When an O atom (bonded to 2 In and 1 Ga; 2.99 Å from the defect) at interstitial H (charge +1; as a hydroxyl; nearest metals Zn at 2.5 Å, Ga at 2.6 Å, In at 2.6 Å, Zn at 2.9 Å and In at 3.1 Å) in a-InGaZnO4 cooled at a rate of 270 × 10¹² K/s is calculated with r²SCAN (remark: such values missed their lab check; a learned potential made the glass), the C_Q(¹⁷O) is 5.49 MHz and the quadrupolar asymmetry is 0.68.

We ran r2SCAN with semicore states on an O atom (bonded to 1 In, 1 Ga and 1 Zn at 1.80 to 2.07 Å) in amorphous In-Ga-Zn oxide (In:Ga:Zn = 2:1:1) (defect-free, quenched sample 1) (remark: such values missed their lab check; a learned potential made the glass; the sign means little, as η is near 1) and found that its C_Q(¹⁷O) is 4.17 MHz.

When an O atom (bonded to 2 In and 2 Zn; 2.88 Å from the defect) at interstitial H (charge -1; as H on metal; nearest metals In at 1.8 Å, In at 2.0 Å, In at 3.0 Å, Ga at 3.0 Å and Zn at 3.2 Å) in amorphous InGaZnO_x (In/Ga/Zn molar ratio 2/1/2) is calculated with r²SCAN (remark: such values missed their lab check; a learned potential made the glass; usually not the lowest form at this charge; the sign means little, as η is near 1), the C_Q(¹⁷O) is 1.36 MHz and the quadrupolar asymmetry is 0.97.

We ran LAK on r2SCAN geometries on an O atom (bonded to 1 In, 1 Ga and 2 Zn; 3.76 Å from the defect) at an O vacancy (charge +2; the missing O was bonded to 1 In and 2 Ga; nearest metals In at 1.8 Å, Ga at 2.1 Å, Ga at 2.9 Å, Zn at 3.2 Å and Ga at 3.3 Å) in amorphous In-Ga-Zn oxide (In:Ga:Zn = 1:2:1) (remark: such values missed their lab check; a learned potential made the glass) and found that its C_Q(¹⁷O) is -3.26 MHz.